DFT results

Ag, slab cut parallel to the (0001) plane, ~7 Å thick, outermost Ag replaced by Cu
functional: GGA-PBE
electron work function: 4.51 eV

Ni₂LuB₂C (No. 139)
functional: r²SCAN
heat of formation: -0.57 eV per atom

TaZrBa₂O₆ (No. 225), neutral missing Ta atom (v_Ta), 40-atom supercell, elemental reference states
functional: GGA-PBEsol
formation enthalpy: 5.67 eV

MgO (No. 225), neutral missing Mg atom (v_Mg), Mg-rich case, periodic cell with 32 atoms
functional: MACE-MPA-0 (machine-learned potential)
formation enthalpy: 6.85 eV

Ta₂O₅ (No. 65), (010)-oriented surface, film thickness 19.7 Å
functional: HSE06@PBE
theoretical energy band gap: 2.79 eV
experimental value: Ta2O5 (phase not stated): band gap = 4.0 eV (n-type)

KH₂N (No. 11), neutral missing H atom (v_H), 32-site supercell
functional: r²SCAN
mean outward relaxation of the nearest neighbours around the defect: 0.135 Å
max. displacement of host atoms: 0.828 Å

WGe₂ (No. 139), (001)-oriented surface, film thickness 8.2 Å
functional: GGA-PBEsol
avg. NN distance rNN: 2.667 Å
film thickness measured between the outermost atomic centers: 6.826 Å
smallest interatomic separation: 2.657 Å

β-AlCo, (110)-oriented surface, film thickness 12.0 Å
functional: PW91
N(E) within ~0.2 eV of EF: 0.504 states/eV per atom

ReW₃ (No. 71), (010)-oriented surface, film thickness 4.4 Å
functional: WC
N(E) within ~0.2 eV of EF: 0.833 states/eV per atom

SnZrSe₄ (No. 10)
functional: PET-OMat-S (machine-learned potential)
remark: doubtful: it includes the strain energy of another functional's geometry
heat of formation: -0.77 eV per atom

GaInScN₃ (No. 156), (112̄0)-oriented surface, film thickness 6.3 Å
functional: PET-OMat-S (machine-learned potential)
specific surface energy: 1.49 J m-2

half-Heusler LiCdAs (F-43m), (110) surface, 8.9 Å film
functional: HSE
theoretical energy band gap: 1.18 eV

SiGe₅N₈ (No. 9), neutral missing Ge atom (v_Ge) (site 5 of 5), 28-site supercell
functional: PBE+D3(BJ)
total magnetization of the cell: 3.999 μB
largest atomic spin magnetic moment: 0.634 μB

ZnPdTi₂ (No. 99)
functional: GGA-PBE
lattice parameter along the a axis: 3.192 Å
lattice constant c: 6.170 Å

GaCo₃Fe₂ (No. 123), neutral missing Co atom (v_Co) (next to 6 Co and 8 Fe), 24-site supercell
functional: GGA-PBEsol
mean outward relaxation of the nearest neighbours around the defect: -0.033 Å
max. displacement of host atoms: 0.066 Å

Ta3Nb3C2N4 (Cm), neutral N vacancy (site 3 of 4), 36-atom cell, from the pure elements
functional: PET-MAD-S 1.6 (machine-learned potential)
formation enthalpy: 2.12 eV

WC-type WN
functional: GGA-PBEsol
lattice parameter along the a axis: 2.845 Å
lattice constant c: 2.876 Å
volumetric mass density: 16.30 g/cc
avg. NN distance rNN: 2.183 Å
smallest interatomic separation: 2.183 Å
experimental value: a = 2.893, c = 2.826 Å (hexagonal, WC type (Bh), possibly oxygen-containing), density = 15940 kg/m³ (hexagonal)

Ti₂CN (No. 166), (101̄0)-oriented surface, film thickness 5.2 Å
functional: r²SCAN
N(E) within ~0.2 eV of EF: 0.580 states/eV per atom

Sn₃TiO₈ (No. 156)
functional: GGA-PBEsol
heat of formation: -1.71 eV per atom

HgCdS₂ (No. 156), (112̄0)-oriented surface, film thickness 4.2 Å
functional: r²SCAN
CBM depth below vacuum: 4.00 eV

Ga2BAs3 (Cmc21)
functional: GGA-PBEsol
volume per atom: 19.3 Å^3/atom

wurtzite InN, In-site Cd (Cd_In), 5.56% Cd doping
functional: GGA-PBEsol
remark: doubtful
total magnetization of the cell: 0.387 μB
largest atomic spin magnetic moment: 0.034 μB

Sn2S3Se (P3m1), V substituting for Sn (site 4 of 4), 1 in 12
functional: PBE+D3(BJ)
theoretical highest occupied to lowest unoccupied eigenvalue gap: 0.000 eV

Al₂InScN₄ (No. 82), In-site Sn (Sn_In), -1% (001) epitaxial strain, dopant fraction 1/4
functional: GGA-PBEsol
substitutional energy: 1.31 eV